First-principles data

Task: estimate the vdW-DF-cx result for neutral H in an interstitial position (H_i) in Rb2Ba3Cu2Sb2S10 (C2/m) (38-site supercell, all Δμ = 0 relative to the elemental phases) (remark: doubtful: it includes the strain energy of another functional's geometry).
Answer: E_form 0.4 eV

Q: What does r²SCAN give for a neutral Al-on-Zn antisite in Zn2In3AlO8 (R-3m) (28-atom cell, from the pure elements)?
A: The E_form is -1.5 eV.

Q: What does r2SCAN+D3(BJ)-ATM give for a neutral Mg monovacancy (VMg) in CsMg2Zn2As3 (P-4m2) (32-site supercell, all Δμ = 0 relative to the elemental phases)?
A: The E_form is 2.9 eV.

Task: estimate the GGA-PBEsol result for a neutral In antisite on the Ag site (InAg) (site 2 of 5) in Ag14InSn (P4/mmm) (32-site supercell, all Δμ = 0 relative to the elemental phases) (remark: doubtful).
Answer: E_form -0.2 eV

Q: What does r²SCAN give for a neutral Cs monovacancy (VCs) in CsNaPtAs2 (C2/c) (30-site supercell, all Δμ = 0 relative to the elemental phases)?
A: The E_form is 1.8 eV.

Task: estimate the HSE result for a neutral La monovacancy (VLa) (14-fold site) in Mg3La4 (Cmmm) (Mg-rich case, periodic cell with 28 atoms) (remark: doubtful: it includes the strain energy of another functional's geometry).
Answer: E_form 1.1 eV

Task: estimate the rVV10 result for a neutral S vacancy (site 2 of 5) in Hf4ZrS10 (P-3m1) (60-atom cell, from the pure elements).
Answer: E_form 4.3 eV

Q: What does OFR2 give for a neutral Au monovacancy (VAu) in BaCaMgAu2 (I-4m2) (25-site supercell, all Δμ = 0 relative to the elemental phases) (remark: doubtful: it includes the strain energy of another functional's geometry)?
A: The E_form is 1.6 eV.

Q: What does PET-OMat-S (machine-learned potential) give for a neutral Sn antisite on the Ag site (SnAg) in AgSn2 (I4/mmm) (Ag-rich case, periodic cell with 27 atoms)?
A: The E_form is 0.2 eV.

Q: What does GGA-PBEsol give for a neutral Ga antisite on the Pt site (GaPt) (site 2 of 4) in Hf2Pt9Ga (P4/mmm) (24-site supercell, all Δμ = 0 relative to the elemental phases)?
A: The E_form is 1.0 eV.

Q: What does HSE give for a neutral Ge monovacancy (VGe) (site 3 of 3) in Sn2Ge3SeTe4 (Cm) (30-site supercell, all Δμ = 0 relative to the elemental phases) (remark: doubtful: it includes the strain energy of another functional's geometry)?
A: The E_form is 0.5 eV.

Q: What does r²SCAN give for a neutral Sn monovacancy (VSn) (site 6 of 6) in Sn3Ge2 (C2) (Ge-rich case, periodic cell with 30 atoms)?
A: The E_form is 2.3 eV.

Q: What does SevenNet-l3i5 (machine-learned potential) give for a neutral C antisite on the Cl site (CCl) in RbNiC2N2Cl (I4/mmm) (28-site supercell, all Δμ = 0 relative to the elemental phases)?
A: The E_form is 6.8 eV.

Task: estimate the N12 result for neutral C in an interstitial position (C_i) in PtAgCuAl9 (P4mm) (48-site supercell, all Δμ = 0 relative to the elemental phases) (remark: doubtful: it includes the strain energy of another functional's geometry).
Answer: E_form 1.4 eV

Q: What does GGA-PBEsol give for a neutral Ag vacancy in BaMgAg (I4/mmm) (30-atom cell, from the pure elements)?
A: The E_form is 0.9 eV.

Task: estimate the mBEEF result for a neutral Li self-interstitial (Li_i) in Li2MnTeO6 (C2) (30-site supercell, all Δμ = 0 relative to the elemental phases) (remark: doubtful: it includes the strain energy of another functional's geometry).
Answer: E_form -2.7 eV